First-principles data

Compound; Space group; Case; Method; Remark; E − E(P312 ordering) [meV/atom]
AcMnTeO₆; P-31m, trigonal; -; PBEsol+SOC; "not the ground state; doubtful: it includes the strain energy of another functional's geometry"; 104.0
CsYMnCl6; P-31m; -; DFT-LDA; doubtful: it includes the strain energy of another functional's geometry; 68.33
SnTiPtSe₆; P-31m, trigonal; -; MS-PBEl; doubtful: it includes the strain energy of another functional's geometry; -31.86
CsLiHgF₆; P-31m, trigonal; -; vdW-DF3-opt2; doubtful: it includes the strain energy of another functional's geometry; 113.5
RbPtO₆I; P-31c, trigonal; -; DFT-LDA; doubtful: it includes the strain energy of another functional's geometry; -0.030
BaPtBiO6; P-31m; -; TM; doubtful: it includes the strain energy of another functional's geometry; 18.14
ZrTiWTe₆; P-31c, trigonal; -; HSE06 hybrid DFT; doubtful: it includes the strain energy of another functional's geometry; -1.150
CsSnBiBr₆; P-31m, trigonal; -; HSE06 hybrid DFT; -; 66.99
SrCuO6I; P-31c; -; mBEEF; doubtful: it includes the strain energy of another functional's geometry; -1.039
SrSbAsO₆; P-31c, trigonal; -; DFT-LDA; doubtful: it includes the strain energy of another functional's geometry; -1.763
SnTaVS₆; P-31c, trigonal; -; DFT-LDA; doubtful: it includes the strain energy of another functional's geometry; 1.188
YZrSbO₆; P-31m, trigonal; -; r2SCAN meta-GGA; -; 17.83
LaPtSbO₆; P-31m, trigonal; -; LC-ωPBE; doubtful: it includes the strain energy of another functional's geometry; 58.59
HfNbSnS₆; P-31m, trigonal; -; MACE-MPA-0 (machine-learned potential); doubtful: it includes the strain energy of another functional's geometry; 8.339
RbLiPtF₆; P-31c, trigonal; -; r2SCAN meta-GGA; -; 0.033
BaPtTeS₆; P-31c, trigonal; -; WC; doubtful: it includes the strain energy of another functional's geometry; 0.142
BaOsFeO₆; P-31m, trigonal; -; MS-B86bl; doubtful: it includes the strain energy of another functional's geometry; 85.16
HfPtVS₆; P-31m, trigonal; -; DFT-LDA; doubtful: it includes the strain energy of another functional's geometry; -18.99
CdGeTeO₆; P-31c, trigonal; -; r2SCAN meta-GGA; -; -0.269
TlMgSbBr₆; P-31m, trigonal; -; r2SCAN meta-GGA; -; 38.60
Na2TeF6; P-31m; P-31m order with 67% unlike pairs; DFT-LDA; -; -25.49
FePbTeO₆; P-31m, trigonal; -; mBEEF; doubtful: it includes the strain energy of another functional's geometry; 148.9
RbCaSbBr6; P-31c; -; HSE06 hybrid DFT; -; -0.232
SrCuTeO₆; P-31m, trigonal; -; PBEsol+D3(BJ); doubtful: it includes the strain energy of another functional's geometry; 243.3